Task: estimate the r2SCAN+rVV10 with HSE06 band edges result for a film of tetragonal Ta2Se(001) on trigonal tin diselenide (0001) (remark: this method failed a lab check: a barrier's change between two metals on one substrate).
Answer: Ec − EF at the interface 0.181 eV and EF − Ev at the interface 1.09 eV

Q: What does r2SCAN+rVV10 with HSE06 band edges give for a film of D03 triiron silicide (110) on tetragonal InGaAs2(112) [zincblende (110)] (remark: this method failed a lab check: a barrier's change between two metals on one substrate)?
A: The Ec − EF at the interface is -0.385 eV and the EF − Ev at the interface is 0.944 eV.

Task: estimate the r2SCAN+rVV10 with HSE06 band edges result for P63/mmc Lu(10-10) on F-43m ZnS(100) (remark: this method failed a lab check: a barrier's change between two metals on one substrate).
Answer: Ec − EF at the interface 1.39 eV and EF − Ev at the interface 2.02 eV

Q: What does r2SCAN+rVV10 with HSE06 band edges give for a film of fcc aluminum(100) on tetragonal copper(I) sulfide (101) (remark: this method failed a lab check: a barrier's change between two metals on one substrate)?
A: The Ec − EF at the interface is 0.746 eV and the EF − Ev at the interface is 0.571 eV.

Q: What does r2SCAN+rVV10 with HSE06 band edges give for an iridium(111)/gallium oxide (0001) (corundum structure) stack?
A: The Ec − EF at the interface is 2.28 eV.
Experiment gives Ir on Ga2O3 (β) a Schottky barrier for electrons of 1.29 eV (n-type, e-beam evaporated contact, ideality factor 1.45, I-V).

Task: estimate the r2SCAN+rVV10 with HSE06 band edges result for a film of cubic LaRu2(110) on pyrochlore lanthanum zirconate (110) (remark: this method failed a lab check: a barrier's change between two metals on one substrate).
Answer: Ec − EF at the interface 1.52 eV and EF − Ev at the interface 4.02 eV

Q: What does r2SCAN+rVV10 with HSE06 band edges give for Os(0001) on LaAlO3(11−20) (rhombohedral perovskite structure)?
A: The Ec − EF at the interface is 1.93 eV.

Task: estimate the r2SCAN+rVV10 with HSE06 band edges result for a film of fcc aluminum(111) on trigonal CaCd2P2(0001) (remark: this method failed a lab check: a barrier's change between two metals on one substrate).
Answer: Ec − EF at the interface 1.23 eV and EF − Ev at the interface 0.384 eV